Computed values

PBEsol run on hcp ruthenium metal, H interstitial, in the lowest form on its migration path (remark: this method missed its lab check) finished: isotropic principal value of the elastic dipole (positive if it expands the crystal) = 4.7 eV